Crystal & System & Method & Remark & Result \\
\hline
β-Ga₂O₃ & Sn-O pair (Sn_Ga–Oᵢ), charge 0, spin 1/2, on the Ga site with 6 O at a mean 2.00 Å, about C1 symmetry, nucleus: Ga with 5 O at 1.86 to 2.01 Å, 2.01 Å from the atom with the most spin & DD-PBE0 on HSE06 geometries & this charge is never the stable one & ⁶⁹Ga nuclear quadrupole coupling eQV_zz/h 20.1 MHz; Voronoi atomic spin population ρ -0.010 electrons \\
OH/H-terminated AlN(10-10) (one OH on each top-layer Al, one H on each top-layer N) & surface O atom (bonded to H and Al, and to In of the adsorbate; donating an H bond to O; level with the adsorbate-free surface's top heavy atom) beside the adsorbed product of the step O-H* + InMe3 → O-InMe2* + CH4, surface coverage 1.08 nm⁻² & r2SCAN on r2SCAN+rVV10 geometries & the surface is metastable, as it has a lower form; the product may have lower forms & ground-state QTAIM charge of O -1.47 e; O Bader charge (core-hole state, incl. hole charge) -0.89 e \\
the reaction (CH3)2NNH2* → CH3N(CH2)NH2* + H* on Rh(111) precovered with 6.0 Cl per nm² & 1.01 nm² cell & harmonic transition-state theory on optB88-vdW//rev-vdW-DF2 & the same calculation in rev-vdW-DF2 missed its lab check on clean surfaces' barriers; may be too fast, as any rise to the separated fragments isn't counted & log10 of the rate constant of the forward reaction in s⁻¹ at 200 °C 5.8; log10 of the rate constant of the forward reaction in s⁻¹ at 300 °C 7.0; log10 of the rate constant of the forward reaction in s⁻¹ at 400 °C 7.9 \\
a shorted capacitor of polar (Pca21) ZrO2 (001) between Ti-ended TiN(111) electrodes & 8 cation planes thick, rock-salt TiN strained to fit the film, abrupt single-domain model, polarization counted from cubic fluorite & RPBE on r2SCAN+rVV10 geometries & the same calculation in r2SCAN+rVV10 missed its lab check; a band edge is near the Fermi level in r2SCAN+rVV10, so carriers may spill into the film; electrons in the film probably pin an interface's barrier; includes any change in the interface's bonding & switching-induced shift of the electron injection barrier (P away from minus toward the electrode) 0.49 eV \\